r²SCAN+U+rVV10 predicts that Cs4Mn3InCl12 in Im-3m has a n(In 5p) per atom summed over filled states of 1.2, a n(Cl 3p) per atom summed over filled states of 5.7 and a VBM-referenced center of mass of the occupied Cl 3p partial DOS of -3.97 eV.
r²SCAN+U predicts that Tl2AlPu3O12 in C2/m has a n(Pu 6d) per atom summed over filled states of 1.6, a VBM-referenced center of mass of the occupied Pu 6d partial DOS of -3.63 eV, a n(Pu 5f) per atom summed over filled states of 4.8, a VBM-referenced center of mass of the occupied Pu 5f partial DOS of -1.68 eV, a n(O 2p) per atom summed over filled states of 4.5 and a VBM-referenced center of mass of the occupied O 2p partial DOS of -2.50 eV.
r2SCAN gives Ba2BiCmO6 in P2_1/c a n(Ba 5p) per atom summed over filled states of 5.9, a VBM-referenced center of mass of the occupied Ba 5p partial DOS of -11.89 eV, a n(Bi 6s) per atom summed over filled states of 1.0, a VBM-referenced center of mass of the occupied Bi 6s partial DOS of -9.41 eV, a n(Bi 6p) per atom summed over filled states of 1.1 and a VBM-referenced center of mass of the occupied Bi 6p partial DOS of -4.81 eV.
r2SCAN predicts that PtAu14Sn in Amm2 has a n(Sn 5p) per atom summed over filled states of 2.8 and a barycentre of the filled part of the Sn 5p band referenced to the Fermi energy of -4.68 eV.
r2SCAN gives EuPdSb in Pnma a n(Eu 5d) per atom summed over filled states of 1.7, a n(Eu 4f) per atom summed over filled states of 6.8, a barycentre of the filled part of the Eu 4f band referenced to the Fermi energy of -0.33 eV, a n(Pd 4d) per atom summed over filled states of 9.3, a barycentre of the filled part of the Pd 4d band referenced to the Fermi energy of -2.91 eV and a n(Sb 5s) per atom summed over filled states of 1.4.
r2SCAN predicts that Ba3Zn2Sn2 in C2/m has a n(Ba 5p) per atom summed over filled states of 6.0, a barycentre of the filled part of the Ba 5p band referenced to the Fermi energy of -14.08 eV, a n(Zn 3d) per atom summed over filled states of 10, a barycentre of the filled part of the Zn 3d band referenced to the Fermi energy of -7.41 eV, a n(Sn 5s) per atom summed over filled states of 1.7 and a barycentre of the filled part of the Sn 5s band referenced to the Fermi energy of -6.89 eV.
r2SCAN gives AgZnF4 in P2_1/c a n(Ag 4d) per atom summed over filled states of 9.3, a VBM-referenced center of mass of the occupied Ag 4d partial DOS of -2.29 eV, a n(Zn 3d) per atom summed over filled states of 9.9, a VBM-referenced center of mass of the occupied Zn 3d partial DOS of -3.56 eV, a n(F 2p) per atom summed over filled states of 5.7 and a VBM-referenced center of mass of the occupied F 2p partial DOS of -3.29 eV.
r2SCAN predicts that SrIrAlSi2 in I-4m2 has a n(Ir 5d) per atom summed over filled states of 8.2, a barycentre of the filled part of the Ir 5d band referenced to the Fermi energy of -2.96 eV, a n(Al 3p) per atom summed over filled states of 2.2, a barycentre of the filled part of the Al 3p band referenced to the Fermi energy of -4.56 eV, a n(Si 3p) per atom summed over filled states of 3.1 and a barycentre of the filled part of the Si 3p band referenced to the Fermi energy of -3.54 eV.
r2SCAN predicts that K3CrRh2Se6 in C2/m has a n(K 3p) per atom summed over filled states of 6.0, a VBM-referenced center of mass of the occupied K 3p partial DOS of -14.31 eV, a n(Cr 3d) per atom summed over filled states of 4.7, a VBM-referenced center of mass of the occupied Cr 3d partial DOS of -1.91 eV, a n(Rh 4d) per atom summed over filled states of 8.0 and a VBM-referenced center of mass of the occupied Rh 4d partial DOS of -2.04 eV.
r2SCAN gives SrMgAg in Pnma a n(Ag 4d) per atom summed over filled states of 9.9 and a barycentre of the filled part of the Ag 4d band referenced to the Fermi energy of -5.08 eV.
r2SCAN predicts that KNb8O14 in Pbam has a n(K 3p) per atom summed over filled states of 6.0, a barycentre of the filled part of the K 3p band referenced to the Fermi energy of -13.57 eV, a n(Nb 4d) per atom summed over filled states of 3.1, a barycentre of the filled part of the Nb 4d band referenced to the Fermi energy of -3.82 eV, a n(O 2p) per atom summed over filled states of 4.9 and a barycentre of the filled part of the O 2p band referenced to the Fermi energy of -4.94 eV.
r2SCAN predicts that Pd2Au3In2 in C2/m has a n(In 5p) per atom summed over filled states of 2.2 and a barycentre of the filled part of the In 5p band referenced to the Fermi energy of -4.11 eV.